First-principles data

Task: estimate the HSE06 on r2SCAN geometries result for an O atom (bonded to 2 Ga and 1 Zn; to 2 Ga and 2 Zn without the defect; 2.90 Å from the defect) at interstitial H (charge +1; as a hydroxyl; nearest metals Ga at 2.2 Å, Ga at 2.3 Å, Ga at 2.6 Å, Ga at 2.8 Å and Ga at 3.4 Å) in amorphous Ga-Zn-O with Ga:Zn = 2:1 (remark: such values missed their lab check; a learned potential made the glass).
Answer: C_Q(¹⁷O) 5.67 MHz